Relaxed structures from a DFT study of these cases:
- interstitial F in CuAl (C2/m)
- off-center F on Al's site in CuAl (C2/m)
- interstitial F next to a vacancy of Cu in CuAl (C2/m)
- F at a vacancy of Cu near Cu on Al's site in CuAl (C2/m)

They can include metastable forms and reference structures, such as a clean host or a free molecule. Learned potentials proposed many of the starting structures, and made any amorphous part.

A periodic cell (Al119Cu120F), relaxed in r2SCAN:
240
Lattice="-8.0556 -12.1939 -5.623 -8.0556 12.1939 -5.623 15.8991 0 -5.6252" pbc="T T T"
Cu -0.205 -0.008 -16.833
Cu -2.394 -0.003 -15.531
Al -0.142 -0.004 -14.256
Al -2.171 2.042 -14.058
Al -2.18 -2.046 -14.047
Al -4.21 0.002 -13.856
Al 1.802 -2.038 -13.84
Al 1.8 2.031 -13.846
Cu 5.692 -8.111 -12.598
Cu -0.298 -6.094 -12.589
Cu 5.695 -4.072 -12.599
Cu -0.29 -2.037 -12.593
Cu -6.285 -0.001 -12.596
Cu 5.694 -0.006 -12.602
Cu -0.29 2.035 -12.596
Cu 5.693 4.062 -12.602
Cu -0.294 6.097 -12.599
Cu 5.698 8.1 -12.594
Cu 4.042 -6.102 -12.544
Cu -1.94 -4.065 -12.52
Cu -7.924 -2.029 -12.533
Cu 4.049 -2.038 -12.529
Cu -1.944 -0.001 -12.543
Cu -7.927 2.032 -12.53
Cu 4.048 2.03 -12.532
Cu -1.936 4.066 -12.524
Cu 4.044 6.089 -12.539
Al 6.383 -10.184 -11.303
Al 0.404 -8.131 -11.277
Al 6.387 -6.097 -11.269
Al 0.4 -4.065 -11.265
Al -5.586 -2.031 -11.265
Al 6.382 -2.038 -11.274
Al -11.574 -0.001 -11.276
Al 0.403 -0.002 -11.276
Cu 7.82 -0.011 -11.256
Al -5.586 2.031 -11.27
Cu 1.858 2.033 -11.252
Al 6.374 2.03 -11.273
Al 0.407 4.068 -11.276
Cu 1.856 6.098 -11.25
Al 6.384 6.094 -11.27
Al 0.411 8.136 -11.285
Al 6.385 10.154 -11.27
Al 3.292 -8.118 -11.211
Al -2.687 -6.096 -11.216
Cu 1.85 -6.092 -11.246
Cu -4.136 -4.064 -11.243
Al 3.309 -4.067 -11.222
Cu 7.838 -4.068 -11.243
Cu -10.121 -2.03 -11.249
Al -2.683 -2.032 -11.216
Cu 1.854 -2.034 -11.243
Al -8.67 0 -11.224
Cu -4.134 0 -11.247
Al 3.304 -0.003 -11.221
Cu -10.123 2.03 -11.249
Al -2.681 2.032 -11.224
Cu -4.135 4.064 -11.25
Al 3.309 4.064 -11.221
Cu 7.827 4.071 -11.246
Al -2.685 6.099 -11.226
Al 3.309 8.129 -11.224
Cu 7.841 8.131 -11.248
Cu 5.637 -8.143 -9.983
Cu -0.344 -6.098 -9.96
Cu -6.326 -4.06 -9.955
Cu 5.648 -4.065 -9.958
Cu -12.317 -2.035 -9.964
Cu -0.342 -2.034 -9.957
Cu -6.332 -0.001 -9.968
Cu 5.639 -0.002 -9.963
Cu -12.318 2.031 -9.967
Cu -0.331 2.036 -9.974
Cu -6.328 4.061 -9.96
Cu 5.644 4.064 -9.959
Cu -0.339 6.103 -9.97
Cu 5.641 8.131 -9.968
Cu 3.997 -10.171 -9.885
Cu -1.988 -8.133 -9.898
Cu 4.002 -6.098 -9.899
Cu -1.993 -4.063 -9.887
Cu -7.973 -2.03 -9.889
Cu 4.001 -2.034 -9.893
Cu -13.958 -0.004 -9.891
Cu -1.984 -0.001 -9.903
Cu -7.974 2.03 -9.892
Cu 4.004 2.031 -9.896
Cu -1.986 4.069 -9.902
Cu 4.002 6.1 -9.899
Cu -1.984 8.135 -9.903
Cu 4.003 10.174 -9.903
Al 1.907 -10.161 -8.655
Al -4.082 -8.133 -8.653
Al 7.893 -8.129 -8.659
Al -10.066 -6.111 -8.652
Al 1.91 -6.096 -8.65
Al -10.068 -2.037 -8.651
Al 7.92 0.005 -8.674
Al -10.068 2.032 -8.653
Al 1.917 2.038 -8.657
Al -4.079 4.067 -8.654
Al -10.067 6.097 -8.652
Al 1.913 6.098 -8.654
Al -4.077 8.133 -8.658
Al 7.895 8.129 -8.65
Al 1.912 10.164 -8.662
Al -4.082 -4.066 -8.644
Al 7.918 -4.037 -8.641
Al 1.911 -2.035 -8.647
Al -4.074 -0.006 -8.643
Al 7.905 4.042 -8.63
Al -0.108 -8.131 -8.436
Al -6.101 -6.1 -8.428
Al 5.888 -6.097 -8.44
Al -12.084 -4.067 -8.437
Al -0.107 -4.066 -8.43
Al 11.855 -4.053 -8.432
Al -6.091 -2.025 -8.418
Al 5.89 -2.031 -8.436
Al -12.081 -0.003 -8.435
Al -0.099 0.003 -8.445
Al -6.086 2.027 -8.428
Al 5.888 2.031 -8.434
Al -12.086 4.059 -8.438
Al -0.108 4.069 -8.436
Al -6.098 6.094 -8.433
Al 5.886 6.095 -8.435
Al -0.103 8.135 -8.442
Al -2.121 2.034 -8.256
Al -2.122 -10.166 -8.224
Al -8.128 -8.145 -8.23
Al 3.869 -8.125 -8.217
Al -2.124 -6.099 -8.217
Al 9.845 -6.098 -8.228
Al -8.11 -4.064 -8.212
Al 3.866 -4.066 -8.217
Al -2.124 -2.029 -8.206
Al 9.919 -1.924 -8.216
Al -8.11 0.003 -8.216
Al 3.867 -0.002 -8.216
Al 9.921 1.942 -8.207
Al -8.105 4.058 -8.21
Al 3.867 4.069 -8.216
Al -2.12 6.102 -8.225
Al 9.845 6.094 -8.221
Al -8.118 8.128 -8.224
Al 3.867 8.125 -8.217
Al -2.119 10.166 -8.226
Cu -4.217 -10.165 -6.98
Cu 1.775 -8.13 -6.975
Cu -4.214 -6.099 -6.971
Cu 1.775 -4.065 -6.97
Cu 7.784 -2.029 -6.992
Cu 1.776 0.001 -6.973
Cu -4.193 1.997 -6.973
Cu 7.781 2.035 -6.989
Cu 1.779 4.071 -6.976
Cu -4.212 6.108 -6.979
Cu 1.777 8.134 -6.977
Cu -4.213 10.164 -6.98
Cu -5.861 -8.133 -6.909
Cu 0.129 -6.098 -6.906
Cu -5.856 -4.054 -6.891
Cu 6.118 -4.065 -6.91
Cu 12.127 -2.057 -6.912
Cu -4.209 -2.005 -6.947
Cu 0.128 -2.036 -6.904
Cu -5.851 0.003 -6.88
Cu 6.131 0.001 -6.913
Cu 13.697 -0.04 -6.87
Cu 0.148 2.042 -6.923
Cu -5.847 4.05 -6.881
Cu 6.111 4.067 -6.903
Cu 0.133 6.108 -6.915
Cu -5.859 8.133 -6.912
Cu 12.137 2.083 -6.845
Al -3.52 -8.135 -5.654
Al -3.509 -4.075 -5.656
Al 8.469 0.001 -5.662
Al 11.401 0.002 -5.719
Cu -2.039 2.095 -5.72
Al -3.481 4.098 -5.685
Al -3.52 8.135 -5.65
Al -6.606 -10.17 -5.598
Cu -8.064 -8.145 -5.635
Al -0.612 -8.134 -5.597
Al -6.615 -6.108 -5.607
Cu -2.064 -6.105 -5.622
Al 2.472 -6.099 -5.645
Al -0.614 -4.064 -5.589
Cu 3.922 -4.063 -5.626
Al -6.612 -2.027 -5.561
Cu -2.071 -2.032 -5.612
Al 2.464 -2.03 -5.642
Al 5.376 -2.03 -5.608
Cu 9.926 -2.019 -5.642
Al -0.609 0.01 -5.629
Cu 3.92 0.001 -5.624
Al -6.672 2.025 -5.593
Al 2.46 2.032 -5.641
Al 5.372 2.031 -5.604
Cu 9.921 2.022 -5.633
Al -0.587 4.08 -5.599
Cu 3.917 4.065 -5.62
Al -6.615 6.11 -5.613
Cu -2.056 6.117 -5.626
Al 2.467 6.1 -5.644
Al -0.606 8.139 -5.6
Al -6.602 10.161 -5.599
Al -3.493 0.013 -5.456
Cu -4.44 2.196 -4.499
Cu -4.309 -2.104 -4.367
Cu 7.722 -2.029 -4.356
Cu 7.718 2.031 -4.353
Cu -5.914 -8.136 -4.279
Cu -4.264 -6.106 -4.34
Cu 0.082 -6.104 -4.273
Cu -5.92 -4.099 -4.28
Cu 1.726 -4.065 -4.34
Cu 0.058 -2.018 -4.259
Cu -5.883 0.005 -4.287
Cu 1.711 0.001 -4.334
Cu 6.068 0 -4.279
Cu -5.955 4.134 -4.269
Cu 1.72 4.06 -4.336
Cu -4.26 6.097 -4.339
Cu 0.084 6.108 -4.274
Cu -5.912 8.13 -4.274
Cu 0.026 2.019 -4.248
F -3.023 0.416 -3.658
Al -2.036 -2.042 -3.009
Al 3.974 0 -3.034
Al -2.099 1.92 -3.05
Al 1.953 -2.031 -2.813
Al 7.952 0.001 -2.819
Al 1.943 2.028 -2.813
Al -4.032 4.02 -2.829
Al -0.072 -0.013 -2.541
Cu 2.195 -0.002 -1.282

A periodic cell (Al119Cu120F), relaxed in r2SCAN:
240
Lattice="-8.0556 -12.1939 -5.623 -8.0556 12.1939 -5.623 15.8991 0 -5.6252" pbc="T T T"
Cu -2.408 0 -15.598
Al -0.158 0 -14.283
Al -2.177 -2.031 -14.074
Al -2.177 2.031 -14.074
Al -4.202 0 -13.876
Al 1.797 -2.029 -13.843
Al 1.797 2.029 -13.843
Cu 5.701 -8.096 -12.594
Cu -0.299 -6.092 -12.592
Cu 5.699 -4.058 -12.598
Cu -0.297 -2.031 -12.601
Cu -6.277 0 -12.603
Cu 5.694 0 -12.602
Cu -0.297 2.031 -12.601
Cu 5.699 4.058 -12.598
Cu -0.299 6.092 -12.592
Cu 5.701 8.096 -12.594
Cu 4.051 -6.08 -12.528
Cu -1.941 -4.059 -12.531
Cu -7.924 -2.029 -12.534
Cu 4.049 -2.03 -12.529
Cu -1.942 0 -12.544
Cu -7.924 2.029 -12.534
Cu 4.049 2.03 -12.529
Cu -1.941 4.059 -12.531
Cu 4.051 6.08 -12.528
Al 6.36 -10.178 -11.32
Al 0.407 -8.129 -11.276
Al 6.394 -6.091 -11.267
Al 0.399 -4.062 -11.274
Al -5.585 -2.03 -11.267
Al 6.395 -2.031 -11.272
Al -11.579 0 -11.275
Cu -4.132 0 -11.26
Al 0.399 0 -11.277
Al -5.585 2.03 -11.267
Al 6.395 2.031 -11.272
Al 0.399 4.062 -11.274
Al 6.394 6.091 -11.267
Al 0.407 8.129 -11.276
Al 6.36 10.178 -11.32
Al 3.307 -8.129 -11.23
Cu 7.836 -8.141 -11.249
Al -2.685 -6.092 -11.219
Cu 1.853 -6.094 -11.248
Cu -4.134 -4.06 -11.247
Al 3.304 -4.06 -11.22
Cu 7.841 -4.064 -11.244
Cu -10.119 -2.026 -11.244
Al -2.681 -2.03 -11.225
Cu 1.853 -2.031 -11.248
Al -8.665 0 -11.222
Al 3.304 0 -11.22
Cu -10.119 2.026 -11.244
Al -2.681 2.03 -11.225
Cu 1.853 2.031 -11.248
Cu -4.134 4.06 -11.247
Al 3.304 4.06 -11.22
Cu 7.841 4.064 -11.244
Al -2.685 6.092 -11.219
Cu 1.853 6.094 -11.248
Al 3.307 8.129 -11.23
Cu 7.836 8.141 -11.249
Cu 5.642 -8.138 -9.976
Cu -0.34 -6.098 -9.962
Cu -6.325 -4.059 -9.958
Cu 5.645 -4.063 -9.961
Cu -12.322 -2.031 -9.967
Cu -0.342 -2.031 -9.961
Cu -6.329 0 -9.964
Cu 5.655 0 -9.96
Cu -12.322 2.031 -9.967
Cu -0.342 2.031 -9.961
Cu -6.325 4.059 -9.958
Cu 5.645 4.063 -9.961
Cu -0.34 6.098 -9.962
Cu 5.642 8.138 -9.976
Cu 3.999 -10.178 -9.922
Cu -1.985 -8.13 -9.899
Cu -7.971 -6.085 -9.896
Cu 4.003 -6.099 -9.901
Cu -1.989 -4.063 -9.894
Cu -7.97 -2.027 -9.887
Cu 4.004 -2.03 -9.896
Cu -13.966 0 -9.898
Cu -1.989 0 -9.898
Cu -7.97 2.027 -9.887
Cu 4.004 2.03 -9.896
Cu -1.989 4.063 -9.894
Cu -7.971 6.085 -9.896
Cu 4.003 6.099 -9.901
Cu -1.985 8.13 -9.899
Cu 3.999 10.178 -9.922
Al 1.914 -10.164 -8.663
Al -4.077 -8.133 -8.653
Al 7.892 -8.136 -8.656
Al -10.063 -6.086 -8.65
Al 1.915 -6.101 -8.653
Al 1.915 -2.034 -8.652
Al -4.093 0 -8.668
Al 1.915 2.034 -8.652
Al -10.063 6.086 -8.65
Al 1.915 6.101 -8.653
Al -4.077 8.133 -8.653
Al 7.892 8.136 -8.656
Al 1.914 10.164 -8.663
Al -4.079 -4.062 -8.648
Al 7.897 -4.059 -8.634
Al -10.066 -2.03 -8.649
Al 7.895 0 -8.615
Al -10.066 2.03 -8.649
Al -4.079 4.062 -8.648
Al 7.897 4.059 -8.634
Al -0.104 -8.132 -8.437
Al -6.094 -6.096 -8.434
Al 5.881 -6.1 -8.436
Al -12.084 -4.058 -8.435
Al -0.104 -4.068 -8.437
Al 11.864 -4.086 -8.427
Al -6.09 -2.026 -8.416
Al 5.884 -2.032 -8.432
Al -12.084 0 -8.437
Al -0.102 0 -8.438
Al -6.09 2.026 -8.416
Al 5.884 2.032 -8.432
Al -12.084 4.058 -8.435
Al -0.104 4.068 -8.437
Al 11.864 4.086 -8.427
Al -6.094 6.096 -8.434
Al 5.881 6.1 -8.436
Al -0.104 8.132 -8.437
Al -2.124 -10.166 -8.219
Al -8.116 -8.125 -8.226
Al 3.868 -8.133 -8.225
Al -2.121 -6.098 -8.221
Al 9.845 -6.114 -8.218
Al -8.105 -4.059 -8.212
Al 3.865 -4.07 -8.218
Al -2.126 -2.033 -8.218
Al 9.858 -2.024 -8.207
Al -8.099 0 -8.205
Al 3.867 0 -8.215
Al -2.126 2.033 -8.218
Al 9.858 2.024 -8.207
Al -8.105 4.059 -8.212
Al 3.865 4.07 -8.218
Al -2.121 6.098 -8.221
Al 9.845 6.114 -8.218
Al -8.116 8.125 -8.226
Al 3.868 8.133 -8.225
Al -2.124 10.166 -8.219
Cu -4.218 -10.166 -6.976
Cu 1.78 -8.137 -6.979
Cu -4.212 -6.114 -6.978
Cu 1.778 -4.072 -6.975
Cu 7.751 -2.042 -6.96
Cu 1.775 0 -6.972
Cu 13.653 0 -7.021
Cu 7.751 2.042 -6.96
Cu 1.778 4.072 -6.975
Cu -4.212 6.114 -6.978
Cu 1.78 8.137 -6.979
Cu -4.218 10.166 -6.976
Cu -5.863 -8.137 -6.91
Cu 0.134 -6.108 -6.914
Cu -5.852 -4.068 -6.89
Cu 6.106 -4.073 -6.903
Cu 12.104 -2.062 -6.947
Cu -4.209 -2.027 -6.94
Cu 0.14 -2.041 -6.914
Cu 6.113 0 -6.891
Cu -4.209 2.027 -6.94
Cu 0.14 2.041 -6.914
Cu 12.104 2.062 -6.947
Cu -5.852 4.068 -6.89
Cu 6.106 4.073 -6.903
Cu 0.134 6.108 -6.914
Cu -5.863 8.137 -6.91
Cu -5.823 0 -6.839
Al 11.392 0 -5.757
Al -3.518 -8.139 -5.65
Al -3.483 -4.104 -5.681
Al -3.384 0 -5.736
Al 8.466 0 -5.65
Al -3.483 4.104 -5.681
Al -3.518 8.139 -5.65
Al -6.615 -10.168 -5.598
Al -0.603 -8.141 -5.597
Al -6.616 -6.113 -5.611
Cu -2.055 -6.122 -5.625
Al 2.471 -6.104 -5.649
Al -0.59 -4.083 -5.601
Cu 3.921 -4.069 -5.623
Cu -2.042 -2.074 -5.639
Al -6.594 -2.034 -5.566
Al 2.466 -2.035 -5.645
Al 5.367 -2.034 -5.595
Cu 9.917 -2.024 -5.638
Cu -8.069 0 -5.637
Al -0.6 0 -5.603
Cu 3.913 0 -5.617
Cu 15.886 0 -5.632
Al -6.594 2.034 -5.566
Al 2.466 2.035 -5.645
Al 5.367 2.034 -5.595
Cu 9.917 2.024 -5.638
Cu -2.042 2.074 -5.639
Al -0.59 4.083 -5.601
Cu 3.921 4.069 -5.623
Al -6.616 6.113 -5.611
Cu -2.055 6.122 -5.625
Al 2.471 6.104 -5.649
Al -0.603 8.141 -5.597
Al -6.615 10.168 -5.598
Cu -4.288 -2.21 -4.364
Cu -4.288 2.21 -4.364
Cu -5.913 -8.135 -4.274
Cu -4.264 -6.102 -4.345
Cu -5.939 -4.122 -4.265
Cu 1.735 -4.071 -4.339
Cu 0.07 -2.036 -4.273
Cu 7.718 -2.032 -4.343
Cu 1.712 0 -4.328
Cu 6.063 0 -4.268
Cu 0.07 2.036 -4.273
Cu 7.718 2.032 -4.343
Cu -5.939 4.122 -4.265
Cu 1.735 4.071 -4.339
Cu -4.264 6.102 -4.345
Cu -5.913 8.135 -4.274
Cu -5.99 0 -4.206
F -3.776 0 -3.993
Al -2.024 -2.057 -3.023
Al 3.97 0 -3.027
Al -2.024 2.057 -3.023
Al 1.945 -2.031 -2.809
Al 7.951 0 -2.815
Al 1.945 2.031 -2.809
Al -0.112 0 -2.593
Cu 2.18 0 -1.29

A periodic cell (Al119Cu120F), relaxed in r2SCAN:
240
Lattice="-8.0556 -12.1939 -5.623 -8.0556 12.1939 -5.623 15.8991 0 -5.6252" pbc="T T T"
Cu -0.23 0.01 -16.843
Cu -2.398 0.007 -15.509
Al -0.143 0.011 -14.262
Al -2.162 -2.04 -14.069
Al -2.182 2.054 -14.036
Al 1.796 -2.032 -13.848
Al -4.204 -0.006 -13.833
Al 1.802 2.039 -13.843
Cu 5.693 -8.118 -12.586
Cu -0.293 -6.098 -12.596
Cu 5.695 -4.059 -12.599
Cu -0.29 -2.033 -12.595
Cu -6.288 -0.001 -12.594
Cu 5.696 0 -12.599
Cu -0.286 2.039 -12.593
Cu 5.701 4.063 -12.596
Cu -0.283 6.101 -12.599
Cu 4.048 -6.089 -12.527
Cu -1.94 -4.066 -12.538
Cu -7.928 -2.036 -12.53
Cu 4.049 -2.031 -12.534
Cu -1.941 0.002 -12.545
Cu -7.929 2.026 -12.534
Cu 4.053 2.032 -12.531
Cu -1.935 4.072 -12.53
Cu 4.046 6.088 -12.545
Cu 5.687 8.076 -12.528
Al 0.394 -8.128 -11.271
Al 6.392 -6.086 -11.271
Cu -4.138 -4.068 -11.252
Al 0.401 -4.065 -11.276
Al -5.587 -2.035 -11.277
Cu 1.859 -2.031 -11.252
Al 6.394 -2.03 -11.272
Al -11.585 -0.003 -11.275
Cu -4.136 -0.001 -11.251
Al 0.407 0.003 -11.28
Al -5.585 2.027 -11.274
Al 6.393 2.03 -11.273
Al 0.409 4.071 -11.27
Cu 1.861 6.106 -11.25
Al 0.408 8.131 -11.276
Al 3.328 8.146 -11.273
Al 6.354 10.171 -11.312
Al 6.418 -10.114 -11.215
Al 3.295 -8.114 -11.204
Cu 7.852 -8.106 -11.24
Al -2.689 -6.102 -11.232
Cu 1.851 -6.093 -11.246
Al 3.306 -4.061 -11.221
Cu -10.124 -2.035 -11.247
Al -2.683 -2.034 -11.235
Al -8.674 -0.004 -11.224
Al 3.308 0.001 -11.222
Cu -10.126 2.024 -11.246
Al -2.681 2.035 -11.225
Cu 1.86 2.037 -11.248
Cu -4.132 4.062 -11.246
Al 3.31 4.067 -11.221
Al -2.679 6.097 -11.224
Al 6.401 6.08 -11.248
Cu -0.347 -6.099 -9.964
Cu -6.334 -4.068 -9.968
Cu 5.65 -4.058 -9.962
Cu -12.325 -2.033 -9.968
Cu -0.335 -2.033 -9.971
Cu -6.331 -0.006 -9.966
Cu 5.649 -0.001 -9.964
Cu -12.319 2.032 -9.962
Cu -0.339 2.036 -9.969
Cu -6.323 4.046 -9.965
Cu 5.648 4.059 -9.958
Cu -0.338 6.1 -9.966
Cu 4.012 -10.17 -9.917
Cu -1.992 -8.129 -9.899
Cu 5.645 -8.106 -9.946
Cu 3.998 -6.086 -9.888
Cu -1.992 -4.072 -9.914
Cu -7.979 -2.035 -9.895
Cu 4.008 -2.031 -9.901
Cu -13.965 0.003 -9.904
Cu -1.987 0.004 -9.918
Cu -7.975 2.023 -9.895
Cu 4.003 2.033 -9.897
Cu -1.986 4.067 -9.899
Cu -7.97 6.061 -9.905
Cu 4.005 6.108 -9.912
Cu -1.986 8.129 -9.898
Cu 5.653 8.129 -9.946
Cu 3.996 10.163 -9.898
Al 1.915 -10.163 -8.656
Al -4.082 -8.13 -8.651
Al -4.079 -4.069 -8.653
Al 7.912 -4.052 -8.653
Al -10.069 -2.032 -8.651
Al 1.919 -2.035 -8.668
Al -4.076 0.003 -8.653
Al 7.907 -0.01 -8.651
Al -10.066 2.03 -8.65
Al 1.913 2.036 -8.655
Al 1.913 6.095 -8.655
Al 7.9 8.126 -8.657
Al 1.907 10.159 -8.652
Al 7.911 -8.116 -8.645
Al -10.07 -6.092 -8.648
Al 1.907 -6.094 -8.65
Al -4.074 4.058 -8.647
Al 7.905 4.059 -8.649
Al -10.059 6.108 -8.646
Al -4.068 8.114 -8.645
Al -0.103 0.009 -8.455
Al -0.107 -8.133 -8.439
Al -6.098 -6.097 -8.431
Al 5.889 -6.084 -8.432
Al -12.089 -4.063 -8.438
Al -0.115 -4.076 -8.443
Al -6.099 -2.035 -8.437
Al 5.886 -2.031 -8.434
Al -12.087 0 -8.436
Al -6.092 2.025 -8.43
Al 5.885 2.028 -8.437
Al -12.082 4.065 -8.432
Al -0.106 4.064 -8.435
Al 11.859 4.074 -8.427
Al -6.091 6.078 -8.435
Al 5.879 6.092 -8.432
Al -0.105 8.127 -8.437
Al -2.138 -2.033 -8.27
Al -2.125 -10.164 -8.22
Al -8.113 -8.134 -8.21
Al 3.864 -8.116 -8.215
Al -2.129 -6.099 -8.223
Al 9.874 -6.059 -8.216
Al -8.11 -4.065 -8.215
Al 3.864 -4.065 -8.213
Al 9.904 -2.032 -8.206
Al -8.109 -0.002 -8.215
Al 3.868 0.001 -8.219
Al -2.119 2.027 -8.221
Al 9.859 2.009 -8.22
Al -8.106 4.061 -8.216
Al 3.865 4.063 -8.22
Al -2.119 6.093 -8.219
Al 9.849 6.103 -8.223
Al -8.132 8.057 -8.217
Al 3.861 8.13 -8.225
Al -2.12 10.162 -8.222
Cu -4.217 -10.166 -6.972
Cu 1.776 -8.136 -6.979
Cu -4.215 -6.094 -6.97
Cu 1.766 -4.065 -6.965
Cu -4.214 -2.031 -6.992
Cu 0.111 -2.041 -6.983
Cu 7.775 -2.033 -6.983
Cu 1.777 -0.001 -6.98
Cu -4.208 2.022 -6.967
Cu 7.762 2.033 -6.976
Cu 1.777 4.061 -6.976
Cu -4.207 6.088 -6.97
Cu 1.775 8.126 -6.977
Cu -4.209 10.159 -6.975
Cu -5.857 -8.122 -6.902
Cu 0.126 -6.105 -6.907
Cu -5.855 -4.059 -6.898
Cu 6.125 -4.061 -6.906
Cu 12.154 -2.018 -6.939
Cu -5.852 -0.006 -6.897
Cu 6.119 -0.001 -6.908
Cu 0.131 2.037 -6.909
Cu 12.056 2.08 -6.903
Cu -5.854 4.056 -6.901
Cu 6.113 4.063 -6.913
Cu 0.129 6.095 -6.906
Cu -5.862 8.129 -6.915
Cu 13.626 0.136 -6.76
Al -3.503 -4.058 -5.656
Cu -2.06 -2.04 -5.711
Al 2.497 -2.029 -5.682
Al -0.603 -0.003 -5.659
Al 8.453 -0.002 -5.654
Al 2.468 6.094 -5.65
Al -6.6 -10.159 -5.605
Al -3.526 -8.133 -5.645
Al -0.616 -8.146 -5.604
Al -6.59 -6.086 -5.585
Cu -2.07 -6.123 -5.63
Al 2.469 -6.106 -5.648
Cu -8.052 -4.061 -5.622
Al -0.645 -4.09 -5.603
Cu 3.922 -4.069 -5.621
Al -6.608 -2.03 -5.584
Al 5.375 -2.032 -5.599
Cu 9.911 -2.037 -5.625
Cu -8.054 0.001 -5.622
Al -3.491 -0.011 -5.641
Cu 3.919 0.005 -5.618
Al 11.332 -0.01 -5.609
Al -6.597 2.028 -5.59
Cu -2.066 2.04 -5.623
Al 2.458 2.023 -5.637
Al 5.374 2.032 -5.602
Cu 9.897 2.037 -5.616
Cu -8.052 4.056 -5.62
Al -3.52 4.06 -5.64
Al -0.61 4.058 -5.591
Cu 3.916 4.058 -5.622
Al -6.609 6.098 -5.611
Cu -2.064 6.089 -5.619
Cu -8.062 8.143 -5.638
Al -3.518 8.124 -5.648
Al -0.616 8.125 -5.599
Al -6.622 10.171 -5.617
Cu 0.218 -2.1 -4.498
Cu -4.282 -2.022 -4.389
Cu -5.903 -8.124 -4.272
Cu -4.249 -6.089 -4.326
Cu -5.885 -4.06 -4.258
Cu 1.727 -4.09 -4.324
Cu 7.716 -2.035 -4.345
Cu -5.897 0.005 -4.259
Cu 1.7 -0.011 -4.301
Cu 6.07 -0.001 -4.276
Cu -4.259 2.032 -4.33
Cu 0.053 2.002 -4.251
Cu 7.711 2.031 -4.34
Cu -5.91 4.067 -4.275
Cu 1.719 4.062 -4.341
Cu -4.267 6.099 -4.342
Cu 0.077 6.093 -4.267
Cu -5.915 8.135 -4.285
Al 3.983 0.008 -3.028
Al -2.032 2.058 -2.99
Al -3.892 -3.985 -2.872
F -0.989 -1.391 -2.874
Al 2.005 -2.053 -2.848
Al -3.937 -0.041 -2.845
Al 7.949 -0.003 -2.816
Al 1.971 2.045 -2.823
Al -0.127 0.093 -2.505
Cu 2.159 -0.013 -1.321
